First-principles data

1. a-HfO2-La2O3-Al2O3 (15.1 mol% La2O3 and 10.7 mol% Al2O3, balance HfO2): r2SCAN+rVV10 (remark: a learned potential made the glass; this method failed its lab check; its conductivities tend to be low) thermal conductivity (Allen-Feldman, 300 K) 0.783 W/m·K, thermal diffusivity κ/(ρc) at 300 K 0.329 mm²/s
2. amorphous Al43Ti36Hf21 oxide: r2SCAN+rVV10 (remark: a learned potential made the glass; this method failed its lab check; its conductivities tend to be low) thermal conductivity (Allen-Feldman, 300 K) 1.10 W/m·K, thermal diffusivity κ/(ρc) at 300 K 0.421 mm²/s
3. a-SiO2-B2O3-Al2O3-GeO2 (25.7 mol% GeO2, 18.2 mol% B2O3 and 16.9 mol% Al2O3, balance SiO2): r2SCAN+rVV10 (remark: a learned potential made the glass; this method failed its lab check; its conductivities tend to be low) thermal conductivity (Allen-Feldman, 300 K) 0.733 W/m·K, thermal diffusivity κ/(ρc) at 300 K 0.390 mm²/s
4. a-Hf0.79Zr0.15Ba0.06O1.94: r2SCAN+rVV10 (remark: a learned potential made the glass; this method failed its lab check; its conductivities tend to be low) thermal conductivity (Allen-Feldman, 300 K) 0.813 W/m·K, thermal diffusivity κ/(ρc) at 300 K 0.329 mm²/s
5. amorphous Hf57Al43 oxynitride with 50% N: r2SCAN+rVV10 (remark: a learned potential made the glass; this method failed its lab check; its conductivities tend to be low) thermal conductivity (Allen-Feldman, 300 K) 0.772 W/m·K, thermal diffusivity κ/(ρc) at 300 K 0.325 mm²/s
6. a-La0.95Sc0.05OxNy (N/(N+O) = 0.19): r2SCAN+rVV10 (remark: a learned potential made the glass; this method failed its lab check; its conductivities tend to be low) thermal conductivity (Allen-Feldman, 300 K) 0.691 W/m·K, thermal diffusivity κ/(ρc) at 300 K 0.352 mm²/s
7. a-Si0.81Mg0.19OxNy (N/(N+O) = 0.09): r2SCAN+rVV10 (remark: a learned potential made the glass; this method failed its lab check; its conductivities tend to be low) thermal conductivity (Allen-Feldman, 300 K) 1.02 W/m·K, thermal diffusivity κ/(ρc) at 300 K 0.527 mm²/s
8. a-As11Ge11Se62Te16: r2SCAN+rVV10 (remark: a learned potential made the glass; this method failed its lab check; its conductivities tend to be low) thermal conductivity (Allen-Feldman, 300 K) 0.136 W/m·K, thermal diffusivity κ/(ρc) at 300 K 0.108 mm²/s
9. a-ZnO-In2O3-SiO2 (19.8 mol% In2O3 and 18 mol% SiO2, balance ZnO): r2SCAN+rVV10 (remark: a learned potential made the glass; this method failed its lab check; its conductivities tend to be low) thermal conductivity (Allen-Feldman, 300 K) 0.707 W/m·K, thermal diffusivity κ/(ρc) at 300 K 0.280 mm²/s
10. a-Si0.64C0.1N0.26 (density 2.445 g/cm³): r2SCAN+rVV10 (remark: a learned potential made the glass; this method failed its lab check; its conductivities tend to be low) thermal conductivity (Allen-Feldman, 300 K) 0.880 W/m·K, thermal diffusivity κ/(ρc) at 300 K 0.491 mm²/s
11. amorphous As38Ge32Te30: r2SCAN+rVV10 (remark: a learned potential made the glass; this method failed its lab check; its conductivities tend to be low) thermal conductivity (Allen-Feldman, 300 K) 0.165 W/m·K, thermal diffusivity κ/(ρc) at 300 K 0.119 mm²/s
12. amorphous Ge46S49Te5: r2SCAN+rVV10 (remark: a learned potential made the glass; this method failed its lab check; its conductivities tend to be low) thermal conductivity (Allen-Feldman, 300 K) 0.228 W/m·K, thermal diffusivity κ/(ρc) at 300 K 0.152 mm²/s
13. a-Si0.59Ba0.28Mg0.13OxNy (N/(N+O) = 0.43): r2SCAN+rVV10 (remark: a learned potential made the glass; this method failed its lab check; its conductivities tend to be low) thermal conductivity (Allen-Feldman, 300 K) 0.658 W/m·K, thermal diffusivity κ/(ρc) at 300 K 0.353 mm²/s
14. a-SiOxNy (N/(N+O) = 0.64): r2SCAN+rVV10 (remark: a learned potential made the glass; this method failed its lab check; its conductivities tend to be low) thermal conductivity (Allen-Feldman, 300 K) 1.27 W/m·K, thermal diffusivity κ/(ρc) at 300 K 0.630 mm²/s
15. amorphous Si50N34H16 at 2.310 g/cm³: r2SCAN+rVV10 (remark: a learned potential made the glass; this method failed its lab check; its conductivities tend to be low) thermal conductivity (Allen-Feldman, 300 K) 0.776 W/m·K, thermal diffusivity κ/(ρc) at 300 K 0.439 mm²/s
16. a-La2O3-SiO2-ZrO2 (28.4 mol% SiO2 and 22.4 mol% ZrO2, balance La2O3): r2SCAN+rVV10 (remark: a learned potential made the glass; this method failed its lab check; its conductivities tend to be low) thermal conductivity (Allen-Feldman, 300 K) 0.682 W/m·K, thermal diffusivity κ/(ρc) at 300 K 0.324 mm²/s
17. a-Bi2O3-PbO (37.9 mol% Bi2O3, balance PbO): r2SCAN+rVV10 (remark: a learned potential made the glass; the cells have voids; this method failed its lab check; its conductivities tend to be low) thermal conductivity (Allen-Feldman, 300 K) 0.359 W/m·K, thermal diffusivity κ/(ρc) at 300 K 0.203 mm²/s
18. amorphous Zr67Ti21Hf12 oxide: r2SCAN+rVV10 (remark: a learned potential made the glass; this method failed its lab check; its conductivities tend to be low) thermal conductivity (Allen-Feldman, 300 K) 1.02 W/m·K, thermal diffusivity κ/(ρc) at 300 K 0.402 mm²/s
19. a-Ge22Se32Te46: r2SCAN+rVV10 (remark: a learned potential made the glass; this method failed its lab check; its conductivities tend to be low) thermal conductivity (Allen-Feldman, 300 K) 0.127 W/m·K, thermal diffusivity κ/(ρc) at 300 K 0.106 mm²/s
20. amorphous Sb16Sn9Se75: r2SCAN+rVV10 (remark: a learned potential made the glass; this method failed its lab check; its conductivities tend to be low) thermal conductivity (Allen-Feldman, 300 K) 0.146 W/m·K, thermal diffusivity κ/(ρc) at 300 K 0.111 mm²/s
21. a-S14Sb7Te79: r2SCAN+rVV10 (remark: a learned potential made the glass; this method failed its lab check; its conductivities tend to be low) thermal conductivity (Allen-Feldman, 300 K) 0.147 W/m·K, thermal diffusivity κ/(ρc) at 300 K 0.126 mm²/s
22. amorphous Ge30In18Te52: r2SCAN+rVV10 (remark: a learned potential made the glass; this method failed its lab check; its conductivities tend to be low) thermal conductivity (Allen-Feldman, 300 K) 0.158 W/m·K, thermal diffusivity κ/(ρc) at 300 K 0.125 mm²/s
23. a-Si0.86Ge0.14O2: r2SCAN+rVV10 (remark: a learned potential made the glass; this method failed its lab check; its conductivities tend to be low) thermal conductivity (Allen-Feldman, 300 K) 0.858 W/m·K, thermal diffusivity κ/(ρc) at 300 K 0.504 mm²/s
24. a-Si0.82Al0.1Ba0.08OxNy (N/(N+O) = 0.69): r2SCAN+rVV10 (remark: a learned potential made the glass; this method failed its lab check; its conductivities tend to be low) thermal conductivity (Allen-Feldman, 300 K) 1.07 W/m·K, thermal diffusivity κ/(ρc) at 300 K 0.543 mm²/s